| Compound | Symmetry | Case | lab value | Method | Result |
|---|---|---|---|---|---|
| TbAgIn2 | Cmcm | - | - | r²SCAN | volumetric mass density 8.90 g/cm3; formation energy with respect to competing phases 36 meV atom⁻¹; N(EF) 0.40 per eV per atom |
| Cu2Se3 | C2/c | - | - | HSE | volumetric mass density 5.56 g/cm3; formation energy with respect to competing phases 9 meV atom⁻¹ |
| Zn4Fe4Rh3VO16 | C2/m | - | - | HSE | largest atom-resolved magnetic moment 4.05 μ_B; net magnetization 0.08 T; FM stabilisation energy against the most favourable competing order -22 meV per magnetic atom |
| Ti3Sn5S12(001) surface | Pm | - | - | r2SCAN+rVV10 | surface energy σ 0.2 J m⁻² |
| HoNiGe3 | Cmmm | (111) surface, no spin | - | r²SCAN | work function Φ 4.0 eV |
| stannite Cu2CdSnS4 | - | - | band gap 1.29 eV (stannite, direct) | HSE | calculated smallest direct gap 1.07 eV; calculated band gap in the presence of spin-orbit coupling 1.06 eV |
| Pb3(PO4)2 | C2/c | - | density 7.43 g/cm³ (low-temperature monoclinic, single crystal, X-ray density) | HSE | calculated smallest direct gap 4.61 eV; calculated band gap in the presence of spin-orbit coupling 4.34 eV; volumetric mass density 6.58 g/cm3; formation energy with respect to competing phases -23 meV atom⁻¹ |
| SrPb3S4 | P4/mmm | - | - | r2SCAN+rVV10 | shear modulus of elasticity 32 GPa; modulus of elasticity in tension 81 GPa |